Simulation summary

Formula; Symmetry; System; Theory; Remark; ²⁷Al isotropic hyperfine coupling constant [MHz]; Axial part b of the aluminum-27 hyperfine interaction (A∥ = A_iso + 2b) [MHz]
alpha-Al2O3; R-3c; Sb on Al's site, charge -3, spin 1/2, about C1 symmetry, nucleus: Al with 6 O at 1.86 to 2.06 Å, 2.75 Å from the atom with the most spin; DD-PBE0 on HSE06 geometries; "this charge is never the stable one; the isotropic part lacks core polarization"; 91.6; 8.29